DFT results

formula; space group; method; remark; result
ScHf₃Te₈ (scandium hafnium telluride); C2/m; HSE06+D3(BJ); doubtful: it includes the strain energy of another functional's geometry; formation enthalpy -0.97 eV per atom
InGeTe3; R-3; HSEsol; -; calculated direct gap Eg,dir 1.228 eV